First-principles data

compound	symmetry	case	functional	root-mean-square displacement of the atoms from their lattice sites [Å]	largest principal strain against the perfect crystal at equal volume (in any cell, uncertain by up to 2 points) [%]
Ru	P6$_{3}$/mmc	V randomly substituted for Ru, c = 3.1/100 per lattice site	PBEsol	0.01	0.1